DFT results

| Compound | Space group | Method | Remark | Energy at which direct absorption first reaches 1 per micrometre [eV] | Calculated offset of the absorption onset above the band gap [eV] | Energy at which direct absorption first reaches 10 per micrometre [eV] | Direct absorption coefficient at 589 nm [per μm] | Ideal solar cell efficiency for a 0.5 μm thick absorber with direct absorption only [%] |
|---|---|---|---|---|---|---|---|---|
| CsRbCu2F8 | I-4 | r2SCAN shifted to the HSE06 gap | - | 4.06 | 0.13 | 4.82 | 0.00 | 0.0 |
| zircon-type SmVO4 | - | r2SCAN shifted to the HSE06 gap | 4f levels left out | 4.83 | 0.32 | 5.24 | 0.00 | 0.0 |